First-principles data

monoclinic Ga2ZnPo2Te2 in C2, no. 5; LDA (remark: doubtful: it includes the strain energy of another functional's geometry); energy of mixing from ZnGa2Po4 and ZnGa2Te4 in the Fmm2 structure 1.573 meV/atom